{"compound": "Al2Co3Hf3InIr3", "space_group": "Imm2, #44", "method": "DFT-r2SCAN", "mean nearest-neighbour (NN) distance of indium for a coordination number of 8 [angstrom]": 2.769}